Simulation summary

Compound & Symmetry & System & Theory & Result \\
\hline
cubic CHg$_3$Sc & Pm-3m & - & PBE & density of states within about 0.2 eV of the Fermi level 0.591 states/eV per atom \\
rhombohedral LaPt$_2$Si & R-3m & -1% uniaxial strain parallel to [11-20] & PBE & density of states within about 0.2 eV of the Fermi level 0.456 states/eV per atom; mean Fermi velocity 6.095 10⁵ m/s; energy relative to the unstrained cell 0.802 meV/atom; uniaxial stress, positive in tension -1.225 GPa \\